Calculated properties

We ran DFT (PBEsol) on monoclinic Li2NiAlO4 (C2/m, monoclinic) (ε_biax = +1.5% in the (001) plane, all other strains zero) and found that its density of states within about 0.2 eV of the Fermi level is 0.224 states/eV per atom, its spin polarisation near the Fermi level is 99.81 %, its largest spin moment on one atom is 0.737 μB, its energy relative to the unstrained cell is 3.255 meV/atom and its mean in-plane stress, positive in tension is 4.541 GPa. When cubic PdFe (Pm-3m, cubic) is calculated with MS2 (remark: not the ground state), the density of states within about 0.2 eV of the Fermi level is 0.947 states/eV per atom, the mean Fermi velocity is 3.634 10⁵ m/s, the spin polarisation near the Fermi level is -73.44 % and the largest spin moment on one atom is 3.129 μB. In the lab, PdFe (CuAu (L1_0) type, ordered, P4/mmm) shows an ordered moment of 2.9 μB (for Fe, extrapolated to 0 K, neutron diffraction and magnetization). When orthorhombic AgCuPdSn (Pmm2, orthorhombic) is calculated with DFT (PBEsol), the density of states within about 0.2 eV of the Fermi level is 0.326 states/eV per atom. We ran DFT (PBEsol) on hexagonal HgInO2 (P63/mmc, hexagonal) and found that its density of states within about 0.2 eV of the Fermi level is 0.391 states/eV per atom. When rhombohedral Ta2Nb3C5 (R-3m, rhombohedral) (ε_biax = +1% in the (0001) plane, all other strains zero) is calculated with DFT (PBE), the density of states within about 0.2 eV of the Fermi level is 0.382 states/eV per atom, the energy relative to the unstrained cell is 4.739 meV/atom and the mean in-plane stress, positive in tension is 7.011 GPa. We ran DFT (PBEsol) on an ultrathin sheet of TaS2 (tantalum(IV) sulfide) and found that its density of states within about 0.2 eV of the Fermi level is 0.488 states/eV per atom. We ran DFT (PBE) on orthorhombic MgPd3 (Cmmm, orthorhombic) (uniaxial strain ∥ [001]: -1.2%) (remark: doubtful: the average over energy may be far from the value at the Fermi level itself, and can even change the other way) and found that its density of states within about 0.2 eV of the Fermi level is 0.699 states/eV per atom and its mean Fermi velocity is 4.148 10⁵ m/s. We ran r2SCAN meta-GGA on trigonal CoPt2Al (P3m1, trigonal) (at 10 GPa) and found that its density of states within about 0.2 eV of the Fermi level is 0.540 states/eV per atom, its mean Fermi velocity is 4.814 10⁵ m/s, its spin polarisation near the Fermi level is -5.24 % and its largest spin moment on one atom is 1.565 μB. We ran DFT (PBE) on hcp cobalt metal and found that its density of states within about 0.2 eV of the Fermi level is 0.836 states/eV per atom, its mean Fermi velocity is 3.779 10⁵ m/s, its spin polarisation near the Fermi level is -61.33 % and its largest spin moment on one atom is 1.632 μB. When it is measured, the ordered moment is 1.72 μB (for Co, 0 K, neutron diffraction). When orthorhombic TaTiSi4 (Amm2, orthorhombic) (lattice parameters set to ZrTiSi4 values) is calculated with DFT (PBEsol), the density of states within about 0.2 eV of the Fermi level is 0.482 states/eV per atom. We ran DFT (PBE) on ZrPt2NiGe4 (Pm) (-2% uniaxial strain along [010]) and found that its density of states within about 0.2 eV of the Fermi level is 0.500 states/eV per atom, its energy relative to the unstrained cell is 1.711 meV/atom and its uniaxial stress, positive in tension is -1.616 GPa. We ran DFT (PBEsol) on an ultrathin sheet of NbTe2 (niobium(IV) telluride) and found that its density of states within about 0.2 eV of the Fermi level is 0.733 states/eV per atom. When tetragonal TaNbC2 (P4/mmm, tetragonal) is calculated with WC+SOC, the density of states within about 0.2 eV of the Fermi level is 0.341 states/eV per atom and the mean Fermi velocity is 8.454 10⁵ m/s. We ran DFT-LDA on trigonal Nb4CN3 (P-3m1, trigonal) (ε_biax = -2.4% in the (11-20) plane, all other strains zero) and found that its density of states within about 0.2 eV of the Fermi level is 0.287 states/eV per atom. When Sc3SnC (Pm-3m) is calculated with r2SCAN meta-GGA, the density of states within about 0.2 eV of the Fermi level is 0.479 states/eV per atom, the shear modulus (Hill average) is 87.22 GPa, the Young's modulus (Hill average) is 205.7 GPa, the elastic constant C11 is 233.6 GPa, the elastic constant C12 is 43.62 GPa and the elastic constant C44 is 82.40 GPa. We ran DFT (PBEsol) on orthorhombic SrYIr4C4 (F222, orthorhombic) (at 8 GPa) and found that its density of states within about 0.2 eV of the Fermi level is 0.389 states/eV per atom.